First-principles data

Crystal  Functional  Remark  Result
amorphous In-Zn-O (In:Zn = 1:1) containing one interstitial O2 molecule  HISS  a learned potential made the glass; not checked against measurements, and a related check on crystals missed; the sites that gave a value needn't be typical  standard deviation of the (0/-1) charge transition level across sites adjacent to voids 0.43 eV
an interstitial O2 molecule in amorphous In2O3  r2SCAN  a learned potential made the glass; not checked against measurements, and a related check on crystals missed  standard deviation of the (0/-2) charge transition level across sites adjacent to voids 0.27 eV; standard deviation of the (0/-1) charge transition level across sites adjacent to voids 0.48 eV; standard deviation of the (-1/-2) charge transition level across sites adjacent to voids 0.19 eV